Compound & Symmetry & System & Method & Remark & Result \\
\hline
ordered In$_{0.75}$Ga$_{0.25}$S & I$\bar{4}$2m & - & LDA & without LO-TO splitting & top zone-centre optical mode 360 cm⁻¹ \\
lanthanum yttriate & R3c & - & MACE-MPA-0 (machine-learned potential) & without LO-TO splitting & top zone-centre optical mode 562 cm⁻¹ \\
Ga$_5$AlAs$_6$ & R3 & - & WC & - & calculated E$_{gap}$ 0.6 eV \\
Sc2InN3 & P-3m1 & +1.2% biaxial strain in the (0001) plane & PBE & - & cell parameter a 3.286 angstrom; length of lattice vector c 7.802 angstrom; density ρ 5.618 g/cm^3; mean nearest-neighbor separation 2.281 angstrom; d$_{min}$(N–first shell) 2.262 angstrom; distance from N to its farthest first-shell neighbor 2.344 angstrom \\
Ag$_6$SnSb & Pmm2 & +3% biaxial strain in (001), no Poisson relaxation & PBE & - & N(E) within ~0.2 eV of E$_F$ 0.272 states/eV per atom; ⟨σ$_∥$⟩ (tension positive) 4.202 GPa \\
Al$_4$P$_2$AsSb & P$\bar{4}$2m & - & PBE0 & - & calculated minimum direct band gap 1.830 eV \\
VOCl & Pmmn & +2.25% biaxial strain in the (001) plane, other dimensions held & r2SCAN+D3(BJ) & - & net magnetization 0.7 Bohr magnetons per atom \\
SrZn2P2 & P-3m1 & - & PBE+D3(BJ) & - & cell volume per atom 20 Å3/atom \\
Pb$_2$TiHfO$_6$ & Amm2 & under 1.5 GPa & MACE-MPA-0+D3(BJ) (machine-learned potential) & - & cell volume per atom 13 Å3/atom \\
ScBa$_2$NbO$_6$ & P4/mmm & (001) biaxial strain, ε = +3% & PET-MAD-S 1.6 (machine-learned potential) & - & cell volume per atom 15 Å3/atom \\
Hf$_2$Ru$_2$AsP & P$\bar{6}$ & - & SevenNet-0 (machine-learned potential) & - & elastic stiffness c44 40.16 GPa \\
PbSi4Ge5 & I-4m2 & +2% biaxial strain in the (001) plane & PBEsol+SOC & - & N(E) within ~0.2 eV of E$_F$ 0.062 states/eV per atom \\